With RPBE on r2SCAN geometries, we obtain for vacancy-mediated migration of Sc in tetragonal molybdenum silicide (MoSi2) in I4/mmm (on Mo's site, paired with a vacancy of Mo) (remark: not checked against measurements; an upper bound; activation energies built on it missed their lab check) an E_m in the (001) plane of 5.78 eV, an upper bound on the migration barrier for three-dimensional diffusion of 8.24 eV and a peak energy of the highest impurity–vacancy exchange step, measured from the most strongly bound impurity–vacancy pair of 2.95 eV.

With RPBE, we obtain for Mo migration by the vacancy mechanism in Pt in Fm-3m (path: the lowest for long-range travel, on Pt's site, paired with a vacancy of Pt) (remark: an unconfirmed saddle) an activation energy for migration of 2.38 eV.

Calculations on substitutional P–V_Ni pair diffusion along the Σ3 (112)[1-10] symmetric tilt grain boundary in CsCl-type NiAl with RPBE (remark: not checked against measurements; a path might leave an antisite behind; a lower path may exist) yield a migration barrier along [11-1] of 2.43 eV.

With PBEsol on r2SCAN geometries, we obtain for vacancy-mediated migration of Cd in cubic cobalt silicide (CoSi2) in Fm-3m (on Si's site, paired with a vacancy of Si) (remark: not checked against measurements; a structure wasn't relaxed in its final electronic state; activation energies built on it missed their lab check) a migration energy for three-dimensional diffusion of 1.62 eV and a peak energy of the highest impurity–vacancy exchange step, measured from the most strongly bound impurity–vacancy pair of 1.61 eV.

With DFT (r2SCAN), we obtain for vacancy-mediated migration of Au in orthorhombic zirconium silicide (ZrSi2) in Cmcm (on Zr's site, paired with a vacancy of Zr, axes c < a < b) (remark: not checked against measurements; activation energies built on it missed their lab check) a migration energy along [100] of 3.50 eV and a peak energy of the highest impurity–vacancy exchange step, measured from the most strongly bound impurity–vacancy pair of 3.50 eV.

Calculations on La migration by the vacancy mechanism in PtAl2 in Fm-3m (on Al's site, paired with a vacancy of Al) with RPBE on r2SCAN geometries (remark: not checked against measurements; activation energies built on it missed their lab check) yield a migration energy for three-dimensional diffusion of 1.30 eV.

With DFT (r2SCAN), we obtain for diffusion of the pair of substitutional Co and a vacancy on Si sites in bulk C54 TiSi2 (remark: not checked against measurements) a diffusion barrier of 0.81 eV.

Calculations on Li migration by the vacancy mechanism in RhAl in Pm-3m (on Al's site, paired with a vacancy of Al) with DFT (r2SCAN) (remark: not checked against measurements; activation energies built on it missed their lab check) yield a migration energy for three-dimensional diffusion of 2.28 eV and a peak energy of the highest impurity–vacancy exchange step, measured from the most strongly bound impurity–vacancy pair of 1.71 eV.

Calculations on vacancy-mediated migration of In in hexagonal Ti3SiC2 in P63/mmc (on Si's site, paired with a vacancy of Si) with optB86b-vdW on r2SCAN geometries (remark: not checked against measurements; activation energies built on it missed their lab check) yield an E_m in the (001) plane of 0.90 eV and a peak energy of the highest impurity–vacancy exchange step, measured from the most strongly bound impurity–vacancy pair of 0.90 eV.

With DFT (r2SCAN), we obtain for Ca migration by the vacancy mechanism in ZrN in Fm-3m (on Zr's site, paired with a vacancy of Zr) (remark: not checked against measurements; activation energies built on it missed their lab check) a migration energy for three-dimensional diffusion of 4.46 eV and a peak energy of the highest impurity–vacancy exchange step, measured from the most strongly bound impurity–vacancy pair of 3.38 eV.

Calculations on vacancy-mediated migration of In in trigonal tantalum carbide (Ta2C) in P-3m1 (on Ta's site, paired with a vacancy of Ta) with DFT (r2SCAN) (remark: not checked against measurements; activation energies built on it missed their lab check) yield an E_m in the (001) plane of 4.06 eV, an upper bound on the migration barrier for three-dimensional diffusion of 6.42 eV and a peak energy of the highest impurity–vacancy exchange step, measured from the most strongly bound impurity–vacancy pair of 1.91 eV.

Calculations on vacancy-mediated migration of Re in tetragonal tungsten silicide (WSi2) in I4/mmm (on W's site, paired with a vacancy of W) with RPBE on r2SCAN geometries (remark: not checked against measurements; a structure wasn't relaxed in its final electronic state; an upper bound; activation energies built on it missed their lab check) yield an E_m in the (001) plane of 6.55 eV, an upper bound on the migration barrier for three-dimensional diffusion of 9.10 eV and a peak energy of the highest impurity–vacancy exchange step, measured from the most strongly bound impurity–vacancy pair of 6.16 eV.

Calculations on Y migration by the vacancy mechanism in RuSi in Pm-3m (on Si's site, paired with a vacancy of Si) with PBEsol on r2SCAN geometries (remark: not checked against measurements; activation energies built on it missed their lab check) yield a migration energy for three-dimensional diffusion of 2.55 eV and a peak energy of the highest impurity–vacancy exchange step, measured from the most strongly bound impurity–vacancy pair of 2.55 eV.

Calculations on Sc migration by the vacancy mechanism in MoN in Pnma (on Mo's site, paired with a vacancy of Mo, axes b < c < a) with DFT (r2SCAN) (remark: not checked against measurements; the perfect host can distort, which makes this less sure; a structure wasn't relaxed in its final electronic state; activation energies built on it missed their lab check) yield an E_m in the (100) plane of 3.05 eV, an upper bound on the migration barrier for three-dimensional diffusion of 3.44 eV and a peak energy of the highest impurity–vacancy exchange step, measured from the most strongly bound impurity–vacancy pair of 2.18 eV.

With DFT (r2SCAN), we obtain for K migration by the vacancy mechanism in IrSi in Pnma (on Si's site, paired with a vacancy of Si, axes b < a < c) (remark: not checked against measurements; the whole cell distorts, so it may depend on the cell's size; an upper bound; activation energies built on it missed their lab check) a migration energy along [010] of 2.62 eV, an upper bound on the migration barrier for three-dimensional diffusion of 3.29 eV and a peak energy of the highest impurity–vacancy exchange step, measured from the most strongly bound impurity–vacancy pair of 1.20 eV.

Calculations on Pd_i migration in cubic hafnium carbide (HfC) in Fm-3m with optB86b-vdW on r2SCAN geometries (remark: not checked against measurements) yield a migration energy for three-dimensional diffusion of 2.15 eV, a highest saddle-point energy along the Pd diffusion path relative to bulk Pd of 9.09 eV, a ΔE (true interstitial − most stable form, on a host atom's site) of 1.50 eV and an activation energy for migration as a true interstitial, with no stop on a host atom's site of 0.65 eV.